Mn5Ga2Ge (I-4m2, tetragonal), +2% (001) biaxial strain, out-of-plane dimension fixed by r2SCAN meta-GGA (remark: not the ground state) -> net spin moment 0.00 Bohr magnetons per atom
Cr3Ir7 (C2/m, monoclinic) by DFT (PBEsol) -> net spin moment 0.33 Bohr magnetons per atom
Cr3AlN2 (P63/mmc, hexagonal), in the unit cell of Ti3AlN2 by DFT (PBEsol) -> net spin moment 0.99 Bohr magnetons per atom
Zr2CrN (P63/mmc) by optPBE-vdW (remark: not the ground state) -> net spin moment 0.56 Bohr magnetons per atom
Mo2V2STe7 (P3m1, trigonal) by r2SCAN+D3(BJ) -> net spin moment 0.17 Bohr magnetons per atom
CoAu2In2 (P-3m1, trigonal) by SCAN+rVV10 -> net spin moment 0.42 Bohr magnetons per atom
BaCo2Cl6 (P-31m, trigonal) by r2SCAN meta-GGA -> net spin moment 0.67 Bohr magnetons per atom
Cr2Fe5Pd3 (P2/m) by DFT (PBEsol) (remark: doubtful) -> net spin moment 0.87 Bohr magnetons per atom
VBAsO (P4/nmm, tetragonal) by TM -> net spin moment 0.66 Bohr magnetons per atom
FeNiSe2 (Pnnm, orthorhombic) by DFT (PBEsol) -> net spin moment 0.45 Bohr magnetons per atom
BaSrCaFeO6 (P42/mmc, tetragonal) by HSE06 hybrid DFT -> net spin moment 0.40 Bohr magnetons per atom
Ti2PtAl3 (P63/mmc), +3% biaxial strain in the (0001) plane by DFT (PBEsol) (remark: doubtful) -> net spin moment 0.20 Bohr magnetons per atom
HfCrIr6 (P4/mmm, tetragonal) by r2SCAN meta-GGA -> net spin moment 0.11 Bohr magnetons per atom
MnCoNiAu6 (Cm, monoclinic) by r2SCAN+rVV10 -> net spin moment 0.75 Bohr magnetons per atom
Fe2Au3Ge (P63/mmc, hexagonal) by DFT-LDA -> net spin moment 1.02 Bohr magnetons per atom
MnSbS2Br (C2/m), -3% biaxial strain in the (001) plane, other dimensions held by HSEsol -> net spin moment 1.00 Bohr magnetons per atom
Ta2Co7 (C2/m, monoclinic) by optB88-vdW -> net spin moment 0.69 Bohr magnetons per atom
Co2PtCu (Pmmm, orthorhombic) by DFT (PBEsol) -> net spin moment 0.94 Bohr magnetons per atom
Ni7Cu2 (C2/m) by BEEF-vdW -> net spin moment 0.40 Bohr magnetons per atom
ordered MnAl0.5Ga0.5 (P4/mmm, tetragonal), in the unit cell of Mn2CuGa by DFT (PBEsol) -> net spin moment 1.15 Bohr magnetons per atom
InRuO3 (Pnma) by HSE06 hybrid DFT -> net spin moment 0.20 Bohr magnetons per atom
MgMnCoPt (P-43m, cubic) by r2SCAN meta-GGA -> net spin moment 1.21 Bohr magnetons per atom
YCr2Si2 (I4/mmm), +2% biaxial strain in the (001) plane by HSE06 hybrid DFT -> net spin moment 0.00 Bohr magnetons per atom
cubic CaVO3 (Pm-3m, cubic) by HSE06 hybrid DFT -> net spin moment 0.20 Bohr magnetons per atom